Computed values

Q: What does r2SCAN give for C segregated at the Σ7 (321)[-111] symmetric tilt grain boundary in fcc Ir (one impurity atom per 0.83 nm²) (remark: this method missed its lab check)?
A: The lowest segregation energy, referenced to an interstitial site in bulk Ir (negative values favour segregation) is -1.45 eV.

Task: estimate the ωB97X-D3(BJ) result for the transition state for the gas-phase protolysis reaction GeH4 + CH3OH → GeH3OCH3 + H2 (singlet reaction channel).
Answer: interatomic distance of the nascent H-H bond 1.11 Å and forming-bond H-H bond order (Mayer) 0.44

Q: What does ωB97M-V//PBE0-D3(BJ) give for the gas-phase reaction HfCp2(OtBu)2 → HfCp2(OH)(OtBu) + Me2C=CH2 (remark: not checked against measurements)?
A: The heat of reaction at 298 K (ΔH, negative if exothermic) is 71.2 kJ/mol, the Gibbs free energy change of the reaction at 298 K and 1 bar is 15 kJ/mol, the Gibbs free energy change of the reaction at 500 K and 1 bar is -26 kJ/mol and the Gibbs free energy change of the reaction at 700 K and 1 bar is -67 kJ/mol.

Q: What does r2SCAN+rVV10 give for w-Al0.67Sc0.33N:Lu with Lu at 4.17% of cation sites (unstressed single-domain crystal, disorder represented by a single Al30Sc16Lu2N48 quasirandom cell) (remark: this method missed its lab check)?
A: The d33 is 27.0 pm/V, the d31 is -9.7 pm/V, the d15 is -2.2 pm/V and the thin-film piezoelectric coefficient d33,f along c, substrate-clamped is 13.55 pm/V.

Task: estimate the rev-vdW-DF2 result for the surface reaction SiBr2(a) → SiBr(a) + Br(a) on the Si termination of hexagonal MoSi2(10-11) (remark: this method missed its lab check).
Answer: forward barrier E_a,fwd, referenced to the adsorbed reactant 0.12 eV and TS energy vs. gas-phase reactant -2.33 eV

Task: estimate the scalar-relativistic CCSD(T) result for a pair of neutral Zr and Ta atoms in vacuum (lowest-energy state found, separate α and β spatial orbitals) (remark: unlike r2SCAN's).
Answer: 2M_S at R = 1.8 Å 3

Q: What does optB88-vdW//rev-vdW-DF2 give for the dissociation of adsorbed MoOBr2 into adsorbed MoBr2 and O on Mo/N-terminated β-Mo2N(001) (remark: the same calculation in rev-vdW-DF2 missed its lab check)?
A: The forward barrier E_a,fwd, referenced to the adsorbed reactant is 0.75 eV.

Q: What does r2SCAN on r2SCAN+rVV10 geometries give for an isolated slab with 6 metal-atom layers built from bulk ferroelectric Pca21 Hf0.5Zr0.5O2 in the (001) orientation (polar axis along c, alternating Hf/Zr layers, 3 F⁻ added to the positive face and 3 F substituted for O on the negative face per 1×2 cell (53 Å²)) (remark: not checked against measurements; it may have no barrier to the lower form; only metastable)?
A: The electron potential energy in vacuum outside the positive polar surface minus that outside the negative one is -0.15 eV.